Computed values

Task: estimate the r²SCAN+rVV10 shifted to the HSE06 gap result for CH3NH3AsO2·H2O in P2_1.
Answer: onset of direct absorption at 1 per μm 5.33 eV, computed onset above band gap 0.19 eV, onset of direct absorption at 10 per μm 6.00 eV, direct absorption at 589 nm 0.00 per μm and efficiency of an ideal solar cell 0.5 μm thick by direct absorption 0.0 %

Task: estimate the r²SCAN+rVV10 shifted to the HSE06 gap result for C15H13MnN2O4 in P-1.
Answer: onset of direct absorption at 1 per μm 3.15 eV, computed onset above band gap 0.03 eV, onset of direct absorption at 10 per μm 3.17 eV, direct absorption at 589 nm 0.00 per μm and efficiency of an ideal solar cell 0.5 μm thick by direct absorption 2.3 %